Simulation summary

formula & space group & case & functional & work function Φ [eV] \\
\hline
Fe8Ni & C2/m & (31-2) surface & DFT (r2SCAN) & 4.89 \\